At the r²SCAN+rVV10 level, CO2 adsorbed on TiN(111) with a full monolayer of O at the next N lattice sites and 1/3 ML H bonded to the O (coverage 1.08 per nm², intact) (remark: an idealized termination) shows a closest H···O hydrogen-bonding contact, surface O-H as donor of 2.04 Å and a largest Δr(C–O) upon adsorption of 0.000 Å.

At the r²SCAN+rVV10 level, Hf(OEt)4 adsorbed on α-cristobalite SiO2(101) with 2.4 OSiMe3 and 2.4 OH per nm² (coverage 0.61 per nm², intact) (remark: one of several forms of this termination) shows a closest H···O hydrogen-bonding contact, surface O-H as donor of 1.78 Å, a largest Δr(Hf–O) upon adsorption of 0.044 Å and a largest Δr(C–O) upon adsorption of 0.029 Å.

At the r²SCAN+rVV10 level, N2O adsorbed on Si(100)-(2×1), with one OH and one H on each dimer, and every OH on the same side of the row (coverage 0.85 per nm², intact) (remark: at best metastable, as a reacted form is lower in r2SCAN+rVV10) shows a closest H···N hydrogen-bonding contact, surface O-H as donor of 2.04 Å, a largest Δr(N–O) upon adsorption of -0.006 Å and a largest change in N-N bond length on adsorption of -0.001 Å.

At the r²SCAN+rVV10 level, Al(acac)3 on α-Al2O3(0001) bearing 15.3 nm⁻² bridging OH (coverage 0.73 per nm², intact) shows a closest H···O hydrogen-bonding contact, surface O-H as donor of 2.08 Å, a largest Δr(Al–O) upon adsorption of 0.022 Å, a largest Δr(C–O) upon adsorption of 0.014 Å and a largest change in C-C bond length on adsorption of -0.012 Å.

According to r²SCAN+rVV10, HF at the β-Si3N4(0001) surface, 6.0 Si–H bonds and 6.0 NH per nm² (coverage 0.67 per nm², intact) has a shortest F-H···N hydrogen bond length, from adsorbate H to acceptor N of 1.64 Å and a largest Δr(F–H) upon adsorption of 0.067 Å.

At the r²SCAN+rVV10 level, octafluorocyclobutane adsorbed on 4H-SiC(0001), with one OH on each top Si atom (coverage 1.02 per nm², intact) (remark: an idealized termination) shows a closest H···F hydrogen-bonding contact, surface O-H as donor of 2.19 Å.